Computed values

crystal & space group & system & functional & remark & result & experiment \\
\hline
InGaSe2 & #12 & sheet, 4 layers thick & GGA-PBE & - & ionisation energy 5.29 eV & - \\
cubic perovskite SrSnO3 & - & - & GGA-PBE & doubtful & mean clamped-ion dielectric constant 4.394 & - \\
Ga5PAs4(11-20) slab & #160 & film 6.0 angstroms in thickness & LAK & - & calculated energy gap 0.62 eV & bulk GaP0.2As0.8 (alloy, F-43m): band gap 1.65 eV (300 K, direct, electroreflectance) \\
In2SeS & Cm & - & PBE+D3(BJ) & - & average interlayer distance d 8.163 angstrom & - \\
Nb2W2S3Se4Te & Cm & - & MACE-MPA-0 (machine-learned potential) & doubtful: it includes the strain energy of another functional's geometry & E_form -0.73 eV per atom & - \\
Al2CS & #156 & - & GGA-PBEsol & - & lowest optical-branch frequency at the BZ center (negative for an imaginary mode) 143.9 cm⁻¹ & - \\
L11 NiCu(10-10) slab & #166 & film 4.3 angstroms in thickness & GGA-PBEsol & - & E_vac − EF 4.86 eV & - \\
CsYAg8 & C2/m & (010) surface, 7.1 Å film & GGA-PBE & - & mean nearest-neighbor separation 2.921 angstrom; slab thickness between the outermost nuclei 5.572 angstrom; smallest interatomic separation 2.755 angstrom & - \\
RuPt(11-20) slab & #187 & film 9.6 angstroms in thickness & r²SCAN & - & mean nearest-neighbor separation 2.598 angstrom; slab thickness between the outermost nuclei 8.143 angstrom; smallest interatomic separation 2.486 angstrom & - \\
InI(001) slab & #63 & film 4.7 angstroms in thickness & GGA-PBE & - & ionisation energy 5.34 eV & - \\
VSnS3Se & #11 & - & revPBE & - & net magnetic moment μ 0.14 μB per atom & - \\
Bi2TeSe2 & #12 & sheet, number of layers: 1 & PET-MAD-S 1.6+D3(BJ) (machine-learned potential) & - & E_form -0.34 eV per atom & - \\
FeCo4 & #12 & - & GGA-PBEsol & - & density of states N(E) averaged over approximately EF ± 0.2 eV 1.005 states/eV per atom; spin polarisation near the Fermi level -64.54 %; largest local spin magnetic moment μ_spin 2.464 μB & - \\
InGa2P3 & #119 & neutral In vacancy defect, 30 atoms per supercell & GGA-PBEsol & - & calculated largest energy gap near the Fermi level 0.920 eV; calculated ε(lowest unoccupied) − ε(highest occupied) 0.000 eV & - \\
Ge3C & P-6m2 & - & GGA-PBEsol & - & density of states N(E) averaged over approximately EF ± 0.2 eV 0.239 states/eV per atom; VRH shear modulus G 40.40 GPa; polycrystalline Young's modulus (Hill) 105.4 GPa; elastic stiffness c11 127.3 GPa; elastic stiffness c12 78.60 GPa; elastic stiffness c13 41.87 GPa & - \\
PdAs2 & Pa-3 & Sb substituting for As, 1 in 16 & r2SCAN+rVV10 & - & density of states N(E) averaged over approximately EF ± 0.4 eV 0.221 states/eV per atom & - \\